## V_O defect in the interface region of a-La$_2$O$_3$ on a-SiO$_2$, 2.2 Å from interface 2 in a-La$_2$O$_3$, coordinated by 4 La
HISS results
remark: one site in one model; shallow levels aren't counted; a nearby site is lower; a lower state of another sort isn't counted; a lower structure may be missing
stable charge state at the a-La$_2$O$_3$ VBM: 2 e
q(E$_F$ = E$_{CBM}$), a-La$_2$O$_3$: 0.00 e

## OH-terminated anatase TiO$_2$(001) (4.7 terminal OH nm⁻²), Br atom (in Br3Ti; bonded to Ti; one of 2 alike) of the adsorbed product of the step O-H* + TiBr4 → O-TiBr3* + HBr, coverage = 0.78/nm2
r2SCAN+rVV10 results
remark: the real surface's full reconstruction is left out; the product may have lower forms
Br–Ti bond length: 2.38 angstrom
height above the topmost non-hydrogen atom of the adsorbate-free surface: 1.9 angstrom

## 4H-SiC (P63mc), As on Si's site next to Be on Si's site, 4H polytype, charge 0, spin 1/2, on the hexagonal site of Si and the quasi-cubic site of Si, about C1 symmetry, nucleus: C with 4 Si at 1.89 to 1.90 Å, 2.96 Å from the atom with the most spin
PBEsol on HSE06 geometries results
¹³C Fermi contact term a: 8.11 MHz
b(¹³C) (where A∥ = a + 2b): 7.21 MHz
net unpaired spin inside the atomic Voronoi polyhedron: 0.065 electrons

## clean Cu(110) single-crystal surface, ordered monolayer of the amine C6H7N (R-NH2 → RNH2*, R = phenyl), 2-molecule cell, 3.19 molecules/nm²
rev-vdW-DF2 results
remark: this kind of calculation missed its lab check; such tilts were far too large
mean θ$_{tilt}$ (tail axis to surface normal): 53 degrees

## the aqueous cleavage of the Si-N bond of SiF3-NHSi(OH)3 (a cluster model of silicon nitride) by H3PO4, 3 further explicit waters, etchant at 1 mol/L, associative path
ωB97M-V/C-PCM//B3LYP-D4 results
remark: this method missed its lab check
Gibbs free energy of association of the separated reactants into the reactant complex at 25 °C: 20.6 kJ/mol
G(first intermediate, adduct) − G(separated reactants) at 25 °C: 4.0 kJ/mol
Gibbs free energy change from the isolated reactants to the second transition state (hydrogen transfer) at 25 °C: 41.3 kJ/mol
G(INT2, adduct) − G(separated reactants) at 25 °C: -12.0 kJ/mol
ΔG‡ for Si-O bond formation via TS3 measured from the separated reactants at 25 °C: 7.0 kJ/mol
free energy of adduct intermediate IM3 with respect to the isolated reactants at 25 °C: -22.1 kJ/mol

## Si(110) (rest of the surface covered with H), reaction GeCl3* + H* → GeCl2* + HCl(g) (elimination from an adsorbed fragment; the group's Cl leaves with the other site's H) at two bonded surface atoms (Si-GeCl3 and Si-H), periodic cell with a 1.25 nm² cross section
transition-state theory on rev-vdW-DF2//r2SCAN+rVV10 results
remark: not checked against measurements; the saddle may be that of another motion
decadic logarithm of the unimolecular rate constant in s⁻¹ for barrier crossing at 400 °C: -1.7
decadic logarithm of the unimolecular rate constant in s⁻¹ for barrier crossing at 600 °C: 2.0
decadic logarithm of the unimolecular rate constant in s⁻¹ for barrier crossing at 800 °C: 4.3
decadic logarithm of the unimolecular rate constant in s⁻¹ for barrier crossing at 1000 °C: 5.9

## GaN(10$\bar{1}$0) with NH$_2$ and H coadsorbed one per site on all first-layer Ga and N atoms respectively, band of the rock of CH3 bonded to Si (the highest in wavenumber of 3 such; 3 modes per cell) at the reacting site after the step N-H* + SiMe3(NMe2) → N-SiMe3* + HNMe2, lateral cell size 1.0 nm²
rev-vdW-DF2 results
remark: the product may have lower forms
harmonic vibrational frequency (intensity-weighted average): 818 cm⁻¹

## Si–N bond scission by aqueous HF/H$_3$PO$_4$ in the SiN_x model cluster Si(NH$_2$)(OH)$_2$-NH$_2$, associative reaction path, 1 M etchant as a preformed complex, 3 added explicit waters
B3LYP-D4/C-PCM results
remark: this method missed its lab check; ωB97M-V's Si-N barriers are far below those from measured etch rates
ΔG(lower → upper point) at T = 25 °C using the barrier-determining pair from ωB97M-V: 47.4 kJ/mol

## amorphous ternary oxide containing indium and zinc in a mole ratio of 1 to 2, O atom (neighbours Zn at 1.97 Å (which has 4 O), Zn at 2.00 Å (4 O), In at 2.12 Å (6 O), Zn at 2.19 Å (5 O)), defect-free, melt-quenched sample 3, broadened by 1 eV, energy scale aligned to the experimental peak of ZnO
LAK with a full core hole on r2SCAN geometries results
remark: not checked against measurements; a learned potential made the glass
oxygen K-edge photoabsorption cross section at peak 1 of 4: 0.88 Mb
O K-edge absorption cross section at the 2nd of 4 peaks: 0.66 Mb
peak absorption cross section σ$_{peak}$ at the oxygen K edge (3rd peak out of 4): 0.87 Mb
O K-edge XAS peak cross-section (peak 4 of 4): 0.40 Mb

## polar o-HfO$_2$ co-doped with cation-site La (12.5%) and anion-site F (6.25%), fully relaxed, single Hf$_{28}$La$_4$O$_{60}$F$_4$ SQS
DFT-r2SCAN results
mean static k value at fixed strain: 22.8
clamped static relative permittivity along a (long axis): 20.7
static dielectric constant along b at fixed strain: 23.7
static dielectric constant along the polar c axis at fixed strain: 24.2

## HfO2 (Pca21), La on Hf's site next to Zr on Hf's site, charge 0, spin 1/2, about C1 symmetry, nucleus: Hf with 7 O at 2.03 to 2.26 Å, 4.01 Å from the atom with the most spin
r2SCAN on HSE06 geometries results
remark: a lower, rearranged state exists; the electron may be partly the host's own; the isotropic part lacks core polarization
Hf-177 isotropic HFCC: 10.3 MHz
¹⁷⁷Hf dipolar HFC A$_{dip}$ (A∥ = A$_{iso}$ + 2A_dip): 5.05 MHz

## amorphous HfO$_2$/amorphous In$_3$GaZn$_2$O$_8$ heterostructure, O atom (bonded to 3 Hf at 2.04 to 2.31 Å; 5.0 Å from the defect's centre; 4.2 Å into the amorphous HfO2 from the interface) at an O vacancy (charge 0; 0.4 Å into the amorphous HfO2 from the interface) in a stack
DFT-HSE06 results
remark: one small model of the interface
ground-state O partial charge from intrinsic atomic orbitals: -0.79 e

## GaP, sulfur replacing phosphorus neighboring zinc replacing gallium, charge 0, atom: S with 3 Ga at 2.40 to 2.41 Å and 1 Zn at 2.49 Å, part of the defect
r2SCAN ΔSCF results
remark: such values missed their lab check, which had only other elements; one k-point can split like atoms by about 0.3 eV
ΔE$_B$(S 2p) relative to S_P (q = +1): -0.49 eV
initial-state contribution to the S 2p core-level shift relative to substitutional S on the P site in charge state +1: -0.55 eV
final-state screening term in ΔE$_B$(S 2p) relative to S_P(q = +1): 0.06 eV

## reaction ZrF4(g) → ZrF4(s)
optB88-vdW//rev-vdW-DF2 results
remark: this method missed its lab check, putting depositions too far uphill
reaction energy (electronic): -2.24 eV
Gibbs free energy change at 200 °C for gaseous reactants and products each at 1 bar: -1.14 eV
Gibbs free energy change at 300 °C for gaseous reactants and products each at 1 bar: -0.93 eV
Gibbs free energy change at 400 °C for gaseous reactants and products each at 1 bar: -0.71 eV

## CuAl2 (I4/mcm), randomly placed Ga atoms on Al sites, 24.8 per 100 lattice sites, or 37% of the Al sites, atoms at rest, averaged over directions
PBEsol + Kubo-Greenwood results
remark: may be somewhat high, as the method gives the perfect crystal a resistivity too
ρ$_{res}$: 4.0 μΩ·cm
ratio of residual resistivity ρ$_0$ to defect content: 0.16 μΩ cm per % of sites

## amorphous In-Zn oxide (In:Zn = 1:3), O atom (bonded to 3 In and 1 Zn; 1.92 Å from the defect) at interstitial H (charge +1; as a hydroxyl; nearest metals Zn at 2.3 Å, In at 2.5 Å, In at 2.5 Å, In at 2.7 Å and In at 2.8 Å)
DFT-r2SCAN results
remark: such values missed their lab check; a learned potential made the glass
nuclear quadrupole coupling constant C_Q of ¹⁷O: 3.61 MHz
η (EFG): 0.40